Calculations on gaseous AsCl2(NCO) (name: dichloro(isocyanato)arsine) with binary-encounter-Bethe (BEB) theory on G0W0 levels//ωB97X-D3(BJ) (remark: not checked against measurements) yield a total cross section for ionization by electron impact at 12 eV of 0.158 Å², a total cross section for ionization by electron impact at 15 eV of 1.73 Å², a total cross section for ionization by electron impact at 20 eV of 4.95 Å², a total cross section for ionization by electron impact at 30 eV of 9.64 Å², a total cross section for ionization by electron impact at 50 eV of 13.6 Å² and a total cross section for ionization by electron impact at 70 eV of 14.5 Å².

Calculations on gaseous NbF5(NMe3) (name: pentafluoro(trimethylamine)niobium) with binary-encounter-Bethe (BEB) theory on G0W0 levels//ωB97X-D3(BJ) (remark: not checked against measurements) yield a total cross section for ionization by electron impact at 12 eV of 0.0339 Å², a total cross section for ionization by electron impact at 15 eV of 0.535 Å², a total cross section for ionization by electron impact at 20 eV of 4.07 Å², a total cross section for ionization by electron impact at 30 eV of 10.5 Å², a total cross section for ionization by electron impact at 50 eV of 17.0 Å² and a total cross section for ionization by electron impact at 70 eV of 19.4 Å².

With binary-encounter-Bethe (BEB) theory on G0W0 levels//ωB97X-D3(BJ), we obtain for gaseous InCl2I (name: dichloroiodoindium) (remark: not checked against measurements) a total cross section for ionization by electron impact at 12 eV of 0.575 Å², a total cross section for ionization by electron impact at 15 eV of 3.14 Å², a total cross section for ionization by electron impact at 20 eV of 7.09 Å², a total cross section for ionization by electron impact at 30 eV of 11.8 Å², a total cross section for ionization by electron impact at 50 eV of 15.2 Å² and a total cross section for ionization by electron impact at 70 eV of 15.6 Å².

Calculations on gaseous Mo(vinyl)F5 (name: pentafluoro(vinyl)molybdenum) with binary-encounter-Bethe (BEB) theory on G0W0 levels//ωB97X-D3(BJ) (remark: not checked against measurements) yield a total cross section for ionization by electron impact at 12 eV of 0.0541 Å², a total cross section for ionization by electron impact at 15 eV of 0.591 Å², a total cross section for ionization by electron impact at 20 eV of 2.99 Å², a total cross section for ionization by electron impact at 30 eV of 7.64 Å², a total cross section for ionization by electron impact at 50 eV of 12.3 Å² and a total cross section for ionization by electron impact at 70 eV of 14.1 Å².